| formula | space group | method | field gradient Vzz (Fr) [×10²¹ V/m²] | field gradient Vzz (Ag) [×10²¹ V/m²] | field gradient Vzz (Bi) [×10²¹ V/m²] | field gradient Vzz (I) [×10²¹ V/m²] | field gradient's asymmetry (I) | quadrupole coupling size (I) [MHz] |
|---|---|---|---|---|---|---|---|---|
| Fr2AgBiI6 | Fm-3m | r2SCAN+rVV10 | 0.00 | 0.00 | 0.00 | 46.2 | 0.00 | 769 |